Formula & System & Method & Remark & Total electron-impact ionization cross section at 10 eV [Å²] & Total electron-impact ionization cross section at 12 eV [Å²] & Total electron-impact ionization cross section at 15 eV [Å²] & Total electron-impact ionization cross section at 20 eV [Å²] & Total electron-impact ionization cross section at 30 eV [Å²] & Total electron-impact ionization cross section at 50 eV [Å²] \\
\hline
gaseous SnCl2(NMe2) & name: dichloro(dimethylamido)tin & binary-encounter-Bethe (BEB) theory on Hartree-Fock orbitals with an ωB97M-V threshold & not checked against measurements; its ionization threshold is unsure & 0.299 & 0.954 & 3.20 & 7.16 & 12.7 & 16.9 \\
gaseous ReO2(NH2) & name: amidodioxorhenium & binary-encounter-Bethe (BEB) theory on Hartree-Fock orbitals with an ωB97M-V threshold & not checked against measurements; Hartree-Fock's electronic state may differ from DFT's & 0.107 & 0.383 & 1.01 & 2.75 & 5.63 & 8.25 \\
gaseous InMe2(OSiMe3) & name: dimethyl(trimethylsiloxo)indium & binary-encounter-Bethe (BEB) theory on Hartree-Fock orbitals with an ωB97M-V threshold & not checked against measurements & 0.107 & 0.666 & 2.40 & 7.73 & 15.1 & 21.5 \\
gaseous LaEtCl2 & name: dichloro(ethyl)lanthanum & binary-encounter-Bethe (BEB) theory on Hartree-Fock orbitals with an ωB97M-V threshold & not checked against measurements; Hartree-Fock's electronic state may differ from DFT's & 0.278 & 0.786 & 3.19 & 7.20 & 12.3 & 16.4 \\